Computed values

At the HSE06 level, InTaN2 [P4/nmm, tetragonal] shows a calculated bandgap of 0.00 eV.
According to r²SCANh, ZnSi2N2 [Pbca] has a calculated bandgap of 1.00 eV.